DFT results

## α-quartz SiO2 (space group P3221), vacancy of O next to interstitial H, charge -1, C1 symmetry
r2SCAN results
H–Si bond length at the defect: 1.527 angstrom
net spin magnetic moment: 0 Bohr magnetons